Relaxed structures from a DFT study of these cases:
- bis(ethylcyclopentadienyl)ruthenium adsorbed on a full inhibitor layer of benzoic acid (bound by PhCOOH → C7H5O2* + ½ H2; 1.9 per nm²) on bare Ru(0001)
- the reaction Ru(EtCp)2 → C14H17Ru* + H* (by C-H scission; Ru(EtCp)2 = bis(ethylcyclopentadienyl)ruthenium) at a full inhibitor layer of benzoic acid (bound by PhCOOH → C7H5O2* + ½ H2; 1.9 per nm²) on bare Ru(0001)
- the reaction [C7H5O2]* + Ru(EtCp)2 → EtCp* + [C7H5O2]Ru(EtCp)* (Ru(EtCp)2 = bis(ethylcyclopentadienyl)ruthenium) at a full inhibitor layer of benzoic acid (bound by PhCOOH → C7H5O2* + ½ H2; 1.9 per nm²) on bare Ru(0001)
- bis(ethylcyclopentadienyl)ruthenium adsorbed on a full inhibitor layer of benzoic acid (bound by PhCOOH → C7H5O2* + ½ H2; 1.9 per nm²), less one molecule per cell, on bare Ru(0001)
- the reaction Ru(EtCp)2 → C14H17Ru* + H* (by C-H scission; Ru(EtCp)2 = bis(ethylcyclopentadienyl)ruthenium) at a full inhibitor layer of benzoic acid (bound by PhCOOH → C7H5O2* + ½ H2; 1.9 per nm²), less one molecule per cell, on bare Ru(0001)

They can include metastable forms and reference structures, such as a clean host or a free molecule. Learned potentials proposed many of the starting structures, and made any amorphous part.

A slab (C14H10O4Ru100), relaxed in r2SCAN+rVV10 with the first 50 atoms held:
128
Lattice="13.485 0 0 -6.7425 11.6784 0 0 0 22.5" pbc="T T F"
Ru 0 1.557 6
Ru 2.697 1.557 6
Ru 5.394 1.557 6
Ru 8.091 1.557 6
Ru 10.788 1.557 6
Ru -1.349 3.893 6
Ru 1.348 3.893 6
Ru 4.045 3.893 6
Ru 6.742 3.893 6
Ru 9.439 3.893 6
Ru -2.697 6.229 6
Ru 0 6.229 6
Ru 2.697 6.229 6
Ru 5.394 6.229 6
Ru 8.091 6.229 6
Ru -4.046 8.564 6
Ru -1.349 8.564 6
Ru 1.348 8.564 6
Ru 4.045 8.564 6
Ru 6.742 8.564 6
Ru -5.394 10.9 6
Ru -2.697 10.9 6
Ru 0 10.9 6
Ru 2.697 10.9 6
Ru 5.394 10.9 6
Ru 1.348 0.779 8.126
Ru 4.045 0.779 8.126
Ru 6.742 0.779 8.126
Ru 9.439 0.779 8.126
Ru 12.136 0.779 8.126
Ru 0 3.114 8.126
Ru 2.697 3.114 8.126
Ru 5.394 3.114 8.126
Ru 8.091 3.114 8.126
Ru 10.788 3.114 8.126
Ru -1.349 5.45 8.126
Ru 1.348 5.45 8.126
Ru 4.045 5.45 8.126
Ru 6.742 5.45 8.126
Ru 9.439 5.45 8.126
Ru -2.697 7.786 8.126
Ru 0 7.786 8.126
Ru 2.697 7.786 8.126
Ru 5.394 7.786 8.126
Ru 8.091 7.786 8.126
Ru -4.046 10.121 8.126
Ru -1.349 10.121 8.126
Ru 1.348 10.121 8.126
Ru 4.045 10.121 8.126
Ru 6.742 10.121 8.126
Ru 5.405 1.563 10.225
Ru 8.086 1.557 10.25
Ru 1.338 3.888 10.244
Ru 6.742 3.887 10.248
Ru -2.691 6.224 10.238
Ru 0.011 6.239 10.244
Ru 2.705 6.241 10.242
Ru 5.398 6.226 10.244
Ru -2.693 10.883 10.25
Ru 2.694 10.897 10.248
Ru 10.784 1.547 10.262
Ru -0.008 1.552 10.258
Ru 2.686 1.565 10.251
Ru -1.353 3.889 10.253
Ru 4.049 3.889 10.252
Ru 9.434 3.89 10.269
Ru 8.089 6.231 10.264
Ru -4.045 8.559 10.269
Ru -1.354 8.557 10.261
Ru 1.351 8.562 10.26
Ru 4.047 8.565 10.253
Ru 6.739 8.568 10.256
Ru -5.396 10.897 10.257
Ru -0.002 10.896 10.254
Ru 5.394 10.898 10.255
Ru 1.319 0.773 12.313
Ru 4.046 0.766 12.275
Ru 6.766 0.762 12.349
Ru 9.456 0.758 12.301
Ru 12.095 0.759 12.293
Ru -0.035 3.09 12.314
Ru 2.691 3.137 12.289
Ru 8.121 3.134 12.306
Ru 10.758 3.074 12.286
Ru -1.384 5.418 12.339
Ru 1.436 5.417 12.286
Ru 9.404 5.445 12.294
Ru 4.083 5.502 12.275
Ru 6.75 5.482 12.296
Ru 2.735 7.812 12.295
Ru 5.393 7.782 12.307
Ru 8.043 7.773 12.29
Ru -4.069 10.111 12.33
Ru -1.325 10.099 12.292
Ru 1.396 10.117 12.292
Ru 4.041 10.118 12.308
Ru 6.706 10.102 12.294
Ru 5.4 3.157 12.372
Ru -2.744 7.779 12.395
Ru 0.031 7.83 12.41
O 1.652 4.874 14.345
C 2.67 0.075 14.388
C 5.213 0.145 14.37
O 1.562 0.728 14.39
C 3.946 0.831 14.396
C 3.948 2.276 14.352
O -0.026 3.357 14.41
C 0.389 4.571 14.382
C -0.547 5.717 14.396
O -4.036 10.461 14.422
C 6.457 0.863 14.497
C 6.418 2.301 14.496
C 5.177 3.008 14.524
C -1.962 5.547 14.46
C -2.804 6.733 14.488
C 0.051 7.048 14.478
C -2.233 8.037 14.523
C -0.785 8.183 14.534
H 3.01 2.778 14.609
H -1.552 10.771 14.642
H 7.317 2.833 14.802
H -2.362 4.603 14.815
H 9.658 6.617 14.834
H 5.139 4.009 14.936
H 1.061 7.103 14.863
H -2.836 8.85 14.906
H -0.364 9.094 14.945
H 7.307 0.367 14.953

A slab (C28H28O4Ru101), relaxed in r2SCAN+rVV10 with the first 50 atoms held:
161
Lattice="13.485 0 0 -6.7425 11.6784 0 0 0 25" pbc="T T F"
Ru 0 1.557 6
Ru 2.697 1.557 6
Ru 5.394 1.557 6
Ru 8.091 1.557 6
Ru 10.788 1.557 6
Ru -1.349 3.893 6
Ru 1.348 3.893 6
Ru 4.045 3.893 6
Ru 6.742 3.893 6
Ru 9.439 3.893 6
Ru -2.697 6.229 6
Ru 0 6.229 6
Ru 2.697 6.229 6
Ru 5.394 6.229 6
Ru 8.091 6.229 6
Ru -4.046 8.564 6
Ru -1.349 8.564 6
Ru 1.348 8.564 6
Ru 4.045 8.564 6
Ru 6.742 8.564 6
Ru -5.394 10.9 6
Ru -2.697 10.9 6
Ru 0 10.9 6
Ru 2.697 10.9 6
Ru 5.394 10.9 6
Ru 1.348 0.779 8.126
Ru 4.045 0.779 8.126
Ru 6.742 0.779 8.126
Ru 9.439 0.779 8.126
Ru 12.136 0.779 8.126
Ru 0 3.114 8.126
Ru 2.697 3.114 8.126
Ru 5.394 3.114 8.126
Ru 8.091 3.114 8.126
Ru 10.788 3.114 8.126
Ru -1.349 5.45 8.126
Ru 1.348 5.45 8.126
Ru 4.045 5.45 8.126
Ru 6.742 5.45 8.126
Ru 9.439 5.45 8.126
Ru -2.697 7.786 8.126
Ru 0 7.786 8.126
Ru 2.697 7.786 8.126
Ru 5.394 7.786 8.126
Ru 8.091 7.786 8.126
Ru -4.046 10.121 8.126
Ru -1.349 10.121 8.126
Ru 1.348 10.121 8.126
Ru 4.045 10.121 8.126
Ru 6.742 10.121 8.126
Ru 2.693 1.57 10.246
Ru 5.394 1.555 10.232
Ru 10.78 1.553 10.242
Ru -1.352 3.882 10.248
Ru 4.057 3.887 10.245
Ru 6.744 3.894 10.248
Ru -2.705 6.238 10.219
Ru 0.016 6.24 10.238
Ru 2.706 6.219 10.239
Ru 4.035 8.55 10.249
Ru 1.362 8.568 10.243
Ru -5.383 10.9 10.246
Ru -2.699 10.897 10.242
Ru 2.702 10.9 10.237
Ru 5.392 10.894 10.222
Ru -0.003 1.564 10.268
Ru 8.09 1.554 10.255
Ru 1.351 3.89 10.272
Ru 9.445 3.893 10.254
Ru 5.395 6.231 10.262
Ru 8.097 6.229 10.252
Ru -4.043 8.561 10.262
Ru -1.347 8.557 10.256
Ru 6.74 8.559 10.276
Ru -0.003 10.905 10.252
Ru 1.295 0.743 12.293
Ru 4.087 0.765 12.346
Ru 6.75 0.769 12.273
Ru 12.103 0.804 12.321
Ru -0.01 3.124 12.322
Ru 8.087 3.136 12.265
Ru 10.766 3.09 12.281
Ru -1.344 5.458 12.256
Ru 1.372 5.483 12.33
Ru 4.057 5.463 12.284
Ru 6.748 5.455 12.282
Ru 0.043 7.832 12.308
Ru 2.648 7.77 12.343
Ru 8.057 7.785 12.318
Ru -4.013 10.124 12.319
Ru -1.316 10.118 12.268
Ru 1.324 10.104 12.283
Ru 4.052 10.144 12.343
Ru 6.761 10.108 12.297
Ru 9.393 0.805 12.431
Ru 2.71 3.141 12.366
Ru 5.474 3.133 12.416
Ru 9.421 5.442 12.355
Ru -2.694 7.816 12.353
Ru 5.401 7.763 12.379
H 6.738 8.546 13.401
C -1.299 6.978 14.306
C 3.787 10.642 14.343
O 1.185 0.312 14.372
C 3.377 1.13 14.416
C 11.559 1.099 14.442
O -0.13 3.471 14.426
C -0.079 4.762 14.393
C -2.617 4.877 14.381
O 1.044 5.402 14.44
C -1.331 5.533 14.378
Ru 3.708 8.61 14.44
C 5.056 11.369 14.357
C -4.304 11.67 14.406
C 4.791 0.967 14.456
C 10.096 1.274 14.512
C 5.63 2.161 14.475
C 2.776 2.461 14.461
C 5.048 3.464 14.517
C 3.608 3.599 14.484
C 9.656 5.633 14.512
C -3.755 7.072 14.487
H -0.336 7.457 14.527
C -2.498 7.747 14.5
O -3.912 10.443 14.45
C 2.724 11.666 14.523
H 5.999 10.917 14.642
H 7.332 0.157 14.719
H 10.867 3.829 14.668
H 5.197 0.03 14.824
H 6.646 2.062 14.841
H 1.755 2.547 14.809
H 3.163 4.531 14.801
H 8.852 7.641 14.785
H 12.262 1.799 14.873
H 5.632 4.272 14.938
H -2.446 8.763 14.872
H 9.636 2.146 14.963
H 8.787 5.165 14.961
H 5.386 6.348 15.137
H 1.248 10.301 15.206
C 1.432 11.381 15.246
H 2.686 6.098 15.585
C 4.731 7.06 15.615
C 3.334 6.917 15.849
C 5.141 8.337 16.124
H 6.141 8.742 16.094
H 0.76 7.978 16.261
C 2.864 8.099 16.496
C 8.18 0.205 16.69
H 8.264 1.294 16.726
C 3.989 8.957 16.675
C 1.481 8.269 17.03
H 3.962 9.94 17.12
H 0.513 11.605 17.202
H 1.298 9.316 17.271
H 2.277 11.475 17.256
H 1.402 6.347 18.04
C 1.262 7.404 18.276
H 0.25 7.535 18.662
H 1.968 7.669 19.065

A slab (C28H28O4Ru101), relaxed in r2SCAN+rVV10 with the first 50 atoms held:
161
Lattice="13.485 0 0 -6.7425 11.6784 0 0 0 25" pbc="T T F"
Ru 0 1.557 6
Ru 2.697 1.557 6
Ru 5.394 1.557 6
Ru 8.091 1.557 6
Ru 10.788 1.557 6
Ru -1.349 3.893 6
Ru 1.348 3.893 6
Ru 4.045 3.893 6
Ru 6.742 3.893 6
Ru 9.439 3.893 6
Ru -2.697 6.229 6
Ru 0 6.229 6
Ru 2.697 6.229 6
Ru 5.394 6.229 6
Ru 8.091 6.229 6
Ru -4.046 8.564 6
Ru -1.349 8.564 6
Ru 1.348 8.564 6
Ru 4.045 8.564 6
Ru 6.742 8.564 6
Ru -5.394 10.9 6
Ru -2.697 10.9 6
Ru 0 10.9 6
Ru 2.697 10.9 6
Ru 5.394 10.9 6
Ru 1.348 0.779 8.126
Ru 4.045 0.779 8.126
Ru 6.742 0.779 8.126
Ru 9.439 0.779 8.126
Ru 12.136 0.779 8.126
Ru 0 3.114 8.126
Ru 2.697 3.114 8.126
Ru 5.394 3.114 8.126
Ru 8.091 3.114 8.126
Ru 10.788 3.114 8.126
Ru -1.349 5.45 8.126
Ru 1.348 5.45 8.126
Ru 4.045 5.45 8.126
Ru 6.742 5.45 8.126
Ru 9.439 5.45 8.126
Ru -2.697 7.786 8.126
Ru 0 7.786 8.126
Ru 2.697 7.786 8.126
Ru 5.394 7.786 8.126
Ru 8.091 7.786 8.126
Ru -4.046 10.121 8.126
Ru -1.349 10.121 8.126
Ru 1.348 10.121 8.126
Ru 4.045 10.121 8.126
Ru 6.742 10.121 8.126
Ru 2.693 1.568 10.246
Ru 5.395 1.555 10.231
Ru 10.781 1.551 10.244
Ru -1.352 3.883 10.245
Ru 4.057 3.887 10.244
Ru 6.747 3.89 10.245
Ru -2.705 6.239 10.219
Ru 0.016 6.24 10.237
Ru 2.705 6.221 10.241
Ru 1.361 8.569 10.244
Ru 4.032 8.551 10.245
Ru -5.382 10.901 10.25
Ru -2.701 10.895 10.243
Ru 2.703 10.9 10.238
Ru 5.396 10.893 10.221
Ru -0.003 1.564 10.269
Ru 8.091 1.553 10.257
Ru 1.35 3.889 10.27
Ru 9.444 3.892 10.252
Ru 5.397 6.231 10.272
Ru 8.098 6.23 10.262
Ru -4.044 8.564 10.261
Ru -1.348 8.557 10.255
Ru 6.738 8.556 10.277
Ru -0.002 10.904 10.254
Ru 1.296 0.747 12.297
Ru 4.088 0.764 12.343
Ru 6.751 0.77 12.273
Ru 12.105 0.804 12.319
Ru -0.014 3.123 12.321
Ru 8.09 3.137 12.266
Ru 10.765 3.093 12.278
Ru 4.044 5.448 12.287
Ru 6.754 5.447 12.303
Ru -1.343 5.46 12.254
Ru 1.371 5.481 12.329
Ru 0.041 7.83 12.308
Ru 8.057 7.806 12.316
Ru -4.025 10.124 12.323
Ru -1.316 10.119 12.269
Ru 1.324 10.104 12.284
Ru 4.067 10.14 12.347
Ru 6.755 10.104 12.277
Ru 9.397 0.804 12.431
Ru 2.709 3.141 12.366
Ru 5.469 3.132 12.404
Ru 9.437 5.436 12.353
Ru -2.695 7.816 12.356
Ru 2.642 7.764 12.35
Ru 5.404 7.782 12.363
H 6.726 6.987 13.403
C -1.283 6.98 14.309
C 3.791 10.636 14.342
O 1.181 0.317 14.375
C 3.376 1.131 14.414
C 11.575 1.087 14.44
O -0.143 3.465 14.425
C -0.088 4.755 14.39
C -2.627 4.895 14.387
O 1.038 5.39 14.437
C -1.334 5.535 14.378
Ru 3.715 8.604 14.43
C 5.064 11.355 14.352
C -4.308 11.673 14.406
C 4.79 0.967 14.454
C 10.114 1.268 14.515
C 5.629 2.16 14.467
C 2.776 2.464 14.46
C 5.05 3.463 14.506
C 3.61 3.601 14.483
C 9.655 5.666 14.507
C -3.736 7.106 14.484
H -0.313 7.442 14.534
C -2.472 7.763 14.505
O -3.921 10.444 14.452
C 2.733 11.666 14.523
H 6.005 10.897 14.636
H 7.343 0.171 14.715
H 10.843 3.848 14.676
H 5.196 0.03 14.821
H 6.647 2.062 14.829
H 1.756 2.551 14.809
H 3.169 4.533 14.807
H 8.879 7.689 14.779
H 12.282 1.782 14.871
H 5.64 4.272 14.919
H 8.775 5.211 14.947
H -2.408 8.781 14.87
H 9.659 2.144 14.966
H 5.314 6.291 15.184
H 1.25 10.314 15.205
C 1.439 11.391 15.245
H 2.61 6.109 15.557
C 4.668 7.023 15.638
C 3.264 6.916 15.835
H 0.726 8.372 16.097
H 6.109 8.669 16.15
C 5.098 8.29 16.153
C 2.807 8.11 16.471
C 8.185 0.217 16.689
H 8.266 1.306 16.722
C 3.948 8.94 16.674
C 1.407 8.328 16.952
H 3.934 9.924 17.119
H 0.519 11.614 17.2
H 2.284 11.491 17.255
H 0.949 6.248 17.37
H 1.341 9.293 17.457
C 0.947 7.208 17.888
H -0.068 7.398 18.242
H 1.604 7.126 18.755

A slab (C14H10O4Ru100), relaxed in r2SCAN+rVV10 with the first 50 atoms held:
128
Lattice="13.485 0 0 -6.7425 11.6784 0 0 0 22.5" pbc="T T F"
Ru 0 1.557 6
Ru 2.697 1.557 6
Ru 5.394 1.557 6
Ru 8.091 1.557 6
Ru 10.788 1.557 6
Ru -1.349 3.893 6
Ru 1.348 3.893 6
Ru 4.045 3.893 6
Ru 6.742 3.893 6
Ru 9.439 3.893 6
Ru -2.697 6.229 6
Ru 0 6.229 6
Ru 2.697 6.229 6
Ru 5.394 6.229 6
Ru 8.091 6.229 6
Ru -4.046 8.564 6
Ru -1.349 8.564 6
Ru 1.348 8.564 6
Ru 4.045 8.564 6
Ru 6.742 8.564 6
Ru -5.394 10.9 6
Ru -2.697 10.9 6
Ru 0 10.9 6
Ru 2.697 10.9 6
Ru 5.394 10.9 6
Ru 1.348 0.779 8.126
Ru 4.045 0.779 8.126
Ru 6.742 0.779 8.126
Ru 9.439 0.779 8.126
Ru 12.136 0.779 8.126
Ru 0 3.114 8.126
Ru 2.697 3.114 8.126
Ru 5.394 3.114 8.126
Ru 8.091 3.114 8.126
Ru 10.788 3.114 8.126
Ru -1.349 5.45 8.126
Ru 1.348 5.45 8.126
Ru 4.045 5.45 8.126
Ru 6.742 5.45 8.126
Ru 9.439 5.45 8.126
Ru -2.697 7.786 8.126
Ru 0 7.786 8.126
Ru 2.697 7.786 8.126
Ru 5.394 7.786 8.126
Ru 8.091 7.786 8.126
Ru -4.046 10.121 8.126
Ru -1.349 10.121 8.126
Ru 1.348 10.121 8.126
Ru 4.045 10.121 8.126
Ru 6.742 10.121 8.126
Ru 2.687 1.567 10.245
Ru 5.394 1.556 10.23
Ru -1.355 3.882 10.239
Ru 4.057 3.889 10.244
Ru 6.741 3.892 10.239
Ru -2.708 6.234 10.22
Ru 0.014 6.239 10.243
Ru -5.39 10.894 10.247
Ru -2.7 10.896 10.244
Ru 10.785 1.55 10.256
Ru -0.005 1.562 10.252
Ru 8.087 1.552 10.25
Ru 1.351 3.891 10.272
Ru 9.447 3.891 10.261
Ru 2.702 6.225 10.266
Ru 5.39 6.224 10.256
Ru 8.09 6.234 10.264
Ru -4.049 8.56 10.259
Ru -1.341 8.558 10.263
Ru 1.355 8.563 10.253
Ru 4.041 8.567 10.256
Ru 6.739 8.566 10.271
Ru 0.003 10.902 10.256
Ru 2.702 10.894 10.25
Ru 5.388 10.894 10.257
Ru 1.274 0.738 12.291
Ru 4.086 0.761 12.338
Ru 6.783 0.765 12.292
Ru 9.434 0.776 12.3
Ru 12.09 0.776 12.283
Ru -0.029 3.102 12.323
Ru 8.101 3.1 12.273
Ru 10.756 3.06 12.304
Ru -1.347 5.453 12.262
Ru 1.358 5.466 12.337
Ru 4.059 5.477 12.293
Ru 6.733 5.464 12.286
Ru -2.69 7.808 12.343
Ru 0.042 7.835 12.313
Ru 2.709 7.8 12.302
Ru 5.393 7.767 12.304
Ru 8.037 7.786 12.31
Ru -4.024 10.115 12.321
Ru -1.311 10.121 12.277
Ru 1.348 10.125 12.301
Ru 4.039 10.116 12.309
Ru 6.73 10.093 12.296
Ru 2.711 3.134 12.365
Ru 5.467 3.125 12.411
Ru 9.415 5.431 12.355
O 1.127 0.301 14.349
C -1.341 6.913 14.341
C 3.337 1.119 14.41
O -0.157 3.408 14.409
C -0.097 4.7 14.388
C -2.636 4.795 14.367
O 1.027 5.34 14.427
C -1.357 5.468 14.382
O -3.961 10.438 14.428
C -4.361 11.664 14.39
C 4.748 0.928 14.456
C 5.613 2.1 14.483
C 2.767 2.465 14.47
C 5.063 3.415 14.536
C 3.625 3.584 14.512
C 9.627 5.536 14.504
C -3.807 6.974 14.461
C -2.554 7.668 14.493
H 10.848 3.734 14.629
H -0.391 7.399 14.59
H 6.634 1.956 14.822
H 1.744 2.567 14.808
H 3.204 4.533 14.832
H 8.789 7.531 14.757
H -1.6 11.66 14.811
H 5.662 4.222 14.94
H 8.764 5.054 14.948
H -2.524 8.677 14.887
